Calculated properties

formula	symmetry	method	result
CaIrZnSn	C2/m, No. 12	r²SCAN	colour CIELAB (L*) 76; colour CIELAB (a*) 5; colour CIELAB (b*) 3; colour CIELAB (C*) 6
C14H14BrNO5	P2_1, No. 4	r²SCAN+rVV10	quadrupole coupling size (Br) 554 MHz; highest NQR line (Br) 277 MHz
EuNi2Cu3	P6/mmm, No. 191	r²SCAN	unscreened plasma energy of free electrons 4.15 eV; least unscreened plasma energy over polarisations 4.01 eV; plasmonic quality −ε1/ε2 at 633 nm 0.42; sunlight absorbed by an opaque piece 36 %; daylight through a 10 nm film 29 %; width of hyperbolic range 0.00 eV
CrMo2Te4Se2	R3m	r²SCAN+rVV10	nearest neighbours (Cr–Se) 2.51 Å; nearest neighbours (Mo–Te) 2.71 Å